We ran r2SCAN+rVV10 on Sc5Pt3 in P63/mcm, No. 193 and found that its mean atomic volume is 19.2 Å³/atom. We ran r²SCAN on CaY2BeO5 in Pna21 and found that its mean atomic volume is 11.2 Å³/atom. We ran r²SCAN on Sc5Bi4Se in C2/m, No. 12 and found that its mean atomic volume is 25.7 Å³/atom. When Tb4GeSi3 in Pmm2, No. 25 is calculated with r²SCAN, the mean atomic volume is 22.1 Å³/atom. When Cd2SeS in I-42d is calculated with HSE06, the mean atomic volume is 27.1 Å³/atom. We ran r²SCAN on Zr3Tc2Pd in P-3m1, No. 164 and found that its mean atomic volume is 17.9 Å³/atom. When Ba7Bi3O2 in I4/mmm is calculated with rev-vdW-DF2, the mean atomic volume is 34.8 Å³/atom. We ran r²SCAN on orthorhombic LuGaO3 and found that its mean atomic volume is 10.7 Å³/atom. We ran HSEsol on Mg2GaSbO6 in R3, No. 146 and found that its mean atomic volume is 10.3 Å³/atom. We ran r2SCAN+U on Mg6ZnMnO8 in P4/mmm, No. 123 and found that its mean atomic volume is 9.6 Å³/atom. When YTa2Ru3 in P4/mmm, No. 123 is calculated with r²SCAN, the mean atomic volume is 17.2 Å³/atom. We ran HSE06 on PbBAsO5 in P31, No. 144 and found that its mean atomic volume is 12.9 Å³/atom. When HfTi3N4 in Pm-3m, No. 221 is calculated with r²SCAN, the mean atomic volume is 10.1 Å³/atom. We ran r²SCAN on Mg2Mn3Al in P63/mmc and found that its mean atomic volume is 17.2 Å³/atom. When La3ZnCrS7 in P63, No. 173 is calculated with r²SCAN, the mean atomic volume is 23.2 Å³/atom. We ran r²SCAN on SrGa(BO3)F2 in P-62c, No. 190 and found that its mean atomic volume is 11.3 Å³/atom.